DFT results

compound  space group  functional  compression modulus [GPa]
GeTi$_{3}$O$_{8}$  P2/m  DFT-PBEsol  227